DFT results

Q: What does hybrid DFT (HSE06) give for Sc$_{2}$Ni$_{3}$Pt in R$\bar{3}$m, no. 166?
A: The formation energy from the elements is -0.68 eV per atom.